DFT results

DFT (r2SCAN) predicts that tetragonal MoCu<sub>2</sub> (space group I4/mmm, #139) has a Θ<sub>D</sub> (elastic) of 381.1 K.

hybrid DFT (HSE06) gives monoclinic Ti<sub>4</sub>Si<sub>2</sub>SnPb (space group P2/m, #10) a Θ<sub>D</sub> (elastic) of 265.6 K.

DFT (r2SCAN) gives rhombohedral Ga<sub>2</sub>O<sub>6</sub>BrCl (space group R3m, #160) a Θ<sub>D</sub> (elastic) of 231.9 K.

DFT-PBEsol gives monoclinic Ru<sub>4</sub>NiAl<sub>5</sub> (space group C2/m, #12) a Θ<sub>D</sub> (elastic) of 545.7 K.

MACE-MPA-0 (machine-learned potential) predicts that Ga5P2As2Sb (space group C2) has a Θ<sub>D</sub> (elastic) of 321.1 K.

DFT-PBEsol gives tetragonal YbPd<sub>2</sub>Pt (space group P4/mmm, #123) a Θ<sub>D</sub> (elastic) of 263.9 K.

DFT (r2SCAN) gives rhombohedral IrYF<sub>6</sub> (space group R-3, #148) (remark: doubtful: it relaxed to a cell whose proportions differ from the given one's by over 8%) a Θ<sub>D</sub> (elastic) of 226.4 K.

DFT-PBEsol predicts that tetragonal BaYSe<sub>2</sub>Cl (space group P4/mmm, #123) has a Θ<sub>D</sub> (elastic) of 245.7 K.

DFT (r2SCAN) predicts that orthorhombic La<sub>4</sub>RhCu<sub>3</sub> (space group Pmm2, #25) has a Θ<sub>D</sub> (elastic) of 141.3 K.

DFT-PBEsol gives monoclinic Cs<sub>2</sub>CoSeSF (space group Cm, #8) (remark: doubtful: it relaxed to a cell whose proportions differ from the given one's by over 8%) a Θ<sub>D</sub> (elastic) of 260.7 K.

PBEsol+D3(BJ) predicts that cubic titanium dioxide (space group Fd-3m, #227) has a Θ<sub>D</sub> (elastic) of 352.6 K. Experiment gives TiO2 (tetragonal) a Debye temperature of 758 K (4 K).

DFT (r2SCAN) predicts that monoclinic W<sub>2</sub>Au (space group C2/m, #12) has a Θ<sub>D</sub> (elastic) of 265.1 K.

DFT-PBEsol gives tetragonal AgTlSiSe<sub>4</sub> (space group I-4, #82) a Θ<sub>D</sub> (elastic) of 190.2 K.

MACE-MPA-0 (machine-learned potential) gives orthorhombic Ga<sub>2</sub>AlN<sub>2</sub>As (space group Imm2, #44) (remark: doubtful: it relaxed to a cell whose proportions differ from the given one's by over 8%) a Θ<sub>D</sub> (elastic) of 397.9 K.

HSE03 gives orthorhombic cadmium aluminate (space group Imma, #74) (on the lattice of CdFe2O4) a Θ<sub>D</sub> (elastic) of 568.4 K.

DFT-PBEsol predicts that trigonal CsKZn<sub>2</sub>P<sub>2</sub> (space group P-3m1, #164) has a Θ<sub>D</sub> (elastic) of 295.1 K.

DFT-PBEsol predicts that tetragonal Hf<sub>2</sub>AuAl (space group I4/mmm, #139) has a Θ<sub>D</sub> (elastic) of 230.3 K.

DFT-PBEsol predicts that ZrTi2Ta6 (space group C2/m) has a Θ<sub>D</sub> (elastic) of 237.2 K.

rev-vdW-DF2 gives AlB2-type niobium diboride (space group P6/mmm, #191) a Θ<sub>D</sub> (elastic) of 847.8 K. Experiment gives NbB2 (P6/mmm) a Debye temperature of 617 K (calorimetric, low temperature, acoustic modes only convention, low-temperature heat capacity).

DFT-PBEsol predicts that Ta5Mn2 (space group C2/m) has a Θ<sub>D</sub> (elastic) of 304.1 K.

r2SCAN+rVV10 predicts that IrZrTe4 (space group P2/m) has a Θ<sub>D</sub> (elastic) of 143.6 K.

PET-MAD-S 1.6 (machine-learned potential) gives In3GaAs2Sb2 (space group Pmm2) a Θ<sub>D</sub> (elastic) of 226.5 K.

DFT (r2SCAN) predicts that trigonal KTlZn<sub>2</sub>P<sub>2</sub> (space group P-3m1, #164) has a Θ<sub>D</sub> (elastic) of 276.1 K.

DFT-PBEsol gives rhombohedral CdZn<sub>5</sub>S<sub>4</sub>Te<sub>2</sub> (space group R3, #146) a Θ<sub>D</sub> (elastic) of 271.3 K.

DFT (r2SCAN) gives orthorhombic Ru<sub>2</sub>Sn<sub>3</sub>Pb (space group Fmm2, #42) a Θ<sub>D</sub> (elastic) of 294.7 K.

DFT-PBEsol predicts that monoclinic Pd<sub>2</sub>Au<sub>3</sub>In<sub>2</sub> (space group C2/m, #12) has a Θ<sub>D</sub> (elastic) of 198.5 K.

DFT (r2SCAN) gives orthorhombic Zr<sub>3</sub>Bi<sub>2</sub>Ga (space group Cmcm, #63) a Θ<sub>D</sub> (elastic) of 255.1 K.

DFT-PBEsol predicts that orthorhombic PtZn (space group Pmmn, #59) has a Θ<sub>D</sub> (elastic) of 265.6 K.

MACE-MPA-0 (machine-learned potential) gives Al4BAs3Sb2 (space group Cm) a Θ<sub>D</sub> (elastic) of 318.9 K.

hybrid DFT (HSE06) gives KSbF6 (space group R-3) a Θ<sub>D</sub> (elastic) of 153.4 K.

DFT-PBEsol predicts that orthorhombic Ba<sub>7</sub>In<sub>3</sub>O<sub>2</sub> (space group Cmmm, #65) has a Θ<sub>D</sub> (elastic) of 190.1 K.

DFT (r2SCAN) gives Heusler FeCo<sub>2</sub>In a Θ<sub>D</sub> (elastic) of 401.0 K.